Calculated properties

zincblende GaP (F-43m, no. 216), silicon–silicon defect pair (Si(Ga)–Si(Ga)), minimum-energy configuration at every charge state by DFT-HSE06 (remark: a charge isn't stable at this strain; not checked against measurements) => strain-induced change in formation energy of the defect in charge state 0, most favourable orientation, (001) biaxial strain of +2% 27 meV